DFT results

HSE06 gives AcNpN3 [R-3c] a calculated electronic band gap of 1.77 eV.
r²SCAN predicts that Ir3 Np2 Zn1 [No. 166] has a reflectivity for light of wavelength 450 nm of 54 %, a reflectivity for light of wavelength 550 nm of 55 %, a reflectivity for light of wavelength 633 nm of 59 % and a reflectivity for light of wavelength 650 nm of 60 %.
r²SCAN gives BaCuZn3 [Cmcm] an interband ε2 at 3 eV of 11 and an interband ε2 at 5 eV of 4.1.
HSE06 gives Ac1 O3 V1 [No. 74] a calculated direct band gap of 2.70 eV and a calculated SOC-corrected band gap of 2.65 eV.
r²SCAN gives Cu1 Ni1 V1 Zn1 [No. 99] a density of states at the Fermi level of 0.63 per eV per atom.
r²SCAN gives Mg1 Sc5 Zn4 [No. 123] a Sc 3d projected DOS at the Fermi level (states/eV per Sc atom) of 1.33 and a Zn 3d projected DOS at the Fermi level (states/eV per Zn atom) of 0.023.
r2SCAN+rVV10 predicts that PbSn3Te4 [Pm-3m] has a shear modulus μ of 29.1 GPa, an elastic modulus (E) of 72.1 GPa, a Poisson's ratio of 0.24, a density of 6.88 g/cm^3, an inverse volume compressibility of 45.6 GPa and a universal elastic anisotropy (AU) of 2.7.
r²SCAN predicts that Au2 Pt1 Sn6 [No. 162] has a plasma frequency of 5.17 eV, a Fermi velocity vF (rms) of 8.32 ×10⁵ m/s, a figure of merit ρ0λ of 15.9 ×10⁻¹⁶ Ω m², a smallest principal plasma frequency of 5.11 eV, a largest principal value of ωp of 5.21 eV and a figure of merit ρλ along the optimal transport axis of 15.3 ×10⁻¹⁶ Ω m².